{"formula": "SnSSe", "case": "neutral Sn vacancy (next to 4 S and 2 Se) in a sheet, periodic cell with 24 atoms", "xc": "HSE06", "geometric thickness (center to center of the outermost atoms) [angstrom]": 3.964, "average outward relaxation of the first-neighbor shell around the defect [angstrom]": -0.329, "largest displacement magnitude among host-lattice atoms [angstrom]": 1.421}
{"formula": "PtSnHfSe₆", "case": "neutral antisite Se on the Pt sublattice in a sheet, periodic cell with 36 atoms", "xc": "HSE06", "geometric thickness (center to center of the outermost atoms) [angstrom]": 3.104, "average outward relaxation of the first-neighbor shell around the defect [angstrom]": 0.096, "largest displacement magnitude among host-lattice atoms [angstrom]": 0.105}
{"formula": "Bi₂ZnF₁₂", "case": "neutral Bi vacancy in a sheet, periodic cell with 30 atoms", "xc": "PBEsol", "geometric thickness (center to center of the outermost atoms) [angstrom]": 7.711, "average outward relaxation of the first-neighbor shell around the defect [angstrom]": -0.187, "largest displacement magnitude among host-lattice atoms [angstrom]": 1.913}
{"formula": "LaTe₂S", "case": "neutral La vacancy in a sheet, periodic cell with 32 atoms", "xc": "r²SCAN", "geometric thickness (center to center of the outermost atoms) [angstrom]": 9.180, "average outward relaxation of the first-neighbor shell around the defect [angstrom]": 0.098, "largest displacement magnitude among host-lattice atoms [angstrom]": 0.199}